DFT results

crystal  case  functional  remark  result
non-crystalline InGaZnO4  Ga atom (bonded to 4 O; 3.41 Å from the defect) at an O vacancy (charge +2; the missing O was bonded to 1 In, 1 Ga and 1 Zn; nearest metals Zn at 2.0 Å, Ga at 2.3 Å, In at 2.5 Å, Ga at 3.1 Å and Ga at 3.3 Å)  HSE06 on r2SCAN geometries  such values missed their lab check; a learned potential made the glass  ⁷¹Ga quadrupolar coupling constant C_Q 18.4 MHz
amorphous In-Ga-Zn-O (In:Ga:Zn = 3:2:1)  Ga atom (bonded to 4 O; 3.77 Å from the defect) at an O vacancy holding two H (charge +2; as one H on metal and a hydroxyl; the missing O was bonded to 2 In and 1 Zn; nearest metals In at 1.9 Å, Zn at 2.3 Å, In at 2.6 Å, Ga at 2.9 Å and Ga at 3.3 Å)  DFT (r2SCAN)  such values missed their lab check; a learned potential made the glass  ⁷¹Ga quadrupolar coupling constant C_Q -15.6 MHz; quadrupole asymmetry parameter η 0.13
amorphous In-Ga-Zn oxide (In:Ga:Zn = 1:1:2)  Ga atom (bonded to 5 O; 3.82 Å from the defect) at interstitial H (charge -1; as H on metal; nearest metals Zn at 1.7 Å, Zn at 1.7 Å, Zn at 2.7 Å, In at 2.9 Å and Zn at 3.0 Å)  DFT (r2SCAN)  such values missed their lab check; a learned potential made the glass; usually not the lowest form at this charge  ⁷¹Ga quadrupolar coupling constant C_Q 8.9 MHz; quadrupole asymmetry parameter η 0.58
amorphous ternary oxide containing indium and gallium in a mole ratio of 1 to 2  Ga atom (bonded to 4 O; 3.03 Å from the defect) at an O vacancy (charge +2; the missing O was bonded to 2 In and 1 Ga; nearest metals Ga at 2.1 Å, In at 2.4 Å, In at 2.7 Å, Ga at 3.0 Å and Ga at 3.4 Å)  LAK on r2SCAN geometries  such values missed their lab check; a learned potential made the glass  ⁷¹Ga quadrupolar coupling constant C_Q 10.4 MHz
amorphous In-Ga-Zn-O (In:Ga:Zn = 2:2:1)  Ga atom (bonded to 4 O; 2.49 Å from the defect) at interstitial H (charge +1; as a hydroxyl; nearest metals Ga at 2.3 Å, Ga at 2.5 Å, Ga at 2.5 Å, In at 2.6 Å and Zn at 3.0 Å)  HSE06 on r2SCAN geometries  such values missed their lab check; a learned potential made the glass  ⁷¹Ga quadrupolar coupling constant C_Q 12.6 MHz
amorphous ternary oxide containing gallium and zinc in a mole ratio of 2 to 1  Ga atom (bonded to 4 O; 2.96 Å from the defect) at an O vacancy holding one H (charge +1; as H on metal; the missing O was bonded to 3 Ga; nearest metals Ga at 1.9 Å, Ga at 2.4 Å, Ga at 2.6 Å, Ga at 3.0 Å and Zn at 3.3 Å)  DFT (r2SCAN)  such values missed their lab check; a learned potential made the glass; includes a lasting rearrangement of the glass  ⁷¹Ga quadrupolar coupling constant C_Q 19.8 MHz; quadrupole asymmetry parameter η 0.89
non-crystalline Ga2O3  Ga atom (bonded to 4 O; 3.07 Å from the defect) at an O vacancy (charge +2; the missing O was bonded to 3 Ga; nearest metals Ga at 2.1 Å, Ga at 2.1 Å, Ga at 2.3 Å, Ga at 2.7 Å and Ga at 3.1 Å)  DFT (r2SCAN)  such values missed their lab check; a learned potential made the glass  ⁷¹Ga quadrupolar coupling constant C_Q -19.5 MHz; quadrupole asymmetry parameter η 0.67
amorphous In-Ga-Zn-O (In:Ga:Zn = 1:2:1)  Ga atom (neighbours O at 1.81, 1.81 and 1.91 Å; H at 1.60 Å; nearest metal Zn at 2.72 Å; 1.6 Å from the defect) at an O vacancy holding two H (charge 0; as two H on metals; the missing O was bonded to 1 In, 2 Ga and 1 Zn; nearest metals Ga at 1.8 Å, Ga at 2.1 Å, In at 2.1 Å, Zn at 2.6 Å and Zn at 3.6 Å)  DFT (r2SCAN)  such values missed their lab check; a learned potential made the glass; the sign means little, as η is near 1  ⁷¹Ga quadrupolar coupling constant C_Q -19.2 MHz; quadrupole asymmetry parameter η 0.99
amorphous ternary oxide containing gallium and zinc in a mole ratio of 5 to 1  Ga atom (bonded to 4 O; 3.63 Å from the defect) at an O vacancy holding two H (charge +2; as one H on metal and a hydroxyl; the missing O was bonded to 2 Ga and 2 Zn; nearest metals Ga at 1.8 Å, Zn at 2.2 Å, Ga at 2.3 Å, Zn at 2.5 Å and Ga at 3.2 Å)  HSE06 on r2SCAN geometries  such values missed their lab check; a learned potential made the glass  ⁷¹Ga quadrupolar coupling constant C_Q 11.5 MHz
amorphous ternary oxide containing indium and gallium in a mole ratio of 1 to 5  Ga atom (bonded to 4 O; to 5 O without the defect; 2.07 Å from the defect) at an O vacancy (charge +2; the missing O was bonded to 3 Ga; nearest metals Ga at 2.0 Å, Ga at 2.1 Å, Ga at 2.5 Å, In at 3.0 Å and Ga at 3.3 Å)  LAK on r2SCAN geometries  such values missed their lab check; a learned potential made the glass  ⁷¹Ga quadrupolar coupling constant C_Q -22.7 MHz
amorphous In-Ga-Zn oxide (In:Ga:Zn = 1:3:2)  Ga atom (bonded to 5 O; 3.77 Å from the defect) at an O vacancy holding one H (charge +1; as H on metal; the missing O was bonded to 1 In, 1 Ga and 2 Zn; nearest metals Ga at 1.7 Å, Zn at 2.1 Å, Zn at 2.3 Å, In at 2.8 Å and Ga at 3.5 Å)  LAK on r2SCAN geometries  such values missed their lab check; a learned potential made the glass  ⁷¹Ga quadrupolar coupling constant C_Q -9.2 MHz
amorphous ternary oxide containing indium and gallium in a mole ratio of 1 to 1  Ga atom (bonded to 4 O at 1.82 to 1.96 Å), defect-free quenched configuration #3  LAK on r2SCAN geometries  such values missed their lab check; a learned potential made the glass; the sign means little, as η is near 1  ⁷¹Ga quadrupolar coupling constant C_Q 23.4 MHz